{"compound": "cubic Cr11Si5", "space_group": "No. 221", "method": "r2SCAN+rVV10", "remark": "doubtful", "average DOS within approximately ±0.4 eV of the Fermi level [states/eV per atom]": 0.549, "near-EF spin polarization [%]": -93.29, "largest local magnetic moment (spin contribution) [μ_B]": 1.847}